Computed values

cubic perovskite BaCrO3 (space group Pm-3m) / r²SCAN / largest atomic magnetic moment 1.68 μB / magnetic polarization J 0.00 T / magnitude of the spin polarisation of the Fermi-level density of states 0.00 % / energy change from FM to the most stable non-FM ordering -31 meV per magnetic atom
CrRu6TeV4 (space group I4/mmm) / r²SCAN (remark: the magnetic order is undecided) / largest atomic magnetic moment 2.27 μB / magnetic polarization J 0.00 T / magnitude of the spin polarisation of the Fermi-level density of states 0.00 % / energy change from FM to the most stable non-FM ordering -1 meV per magnetic atom
Gd4Y12O23 (space group P1) / r²SCAN (remark: the magnetic order is undecided) / largest atomic magnetic moment 6.86 μB / magnetic polarization J 0.00 T / energy change from FM to the most stable non-FM ordering -1 meV per magnetic atom
Lu15O48TcW8 (space group P1) / r²SCAN (remark: the magnetic order is undecided) / largest atomic magnetic moment 1.20 μB / magnetic polarization J 0.03 T / energy change from FM to the most stable non-FM ordering -1 meV per magnetic atom